{"compound": "Sr(SeH)I", "space_group": "P63mc", "method": "r2SCAN+rVV10", "net magnetic moment [μB per atom]": 0.00}
{"compound": "Hf3GaO(010)", "space_group": "Cmcm", "method": "PBEsol", "work function [eV]": 3.70}
{"compound": "orthorhombic Co2P(110)", "method": "r²SCAN", "surface energy [J/m²]": 1.94}
{"compound": "ordered ZnTe0.5Se0.5", "space_group": "P-4m2", "method": "HSEsol", "volume [Å³ per atom]": 25.1}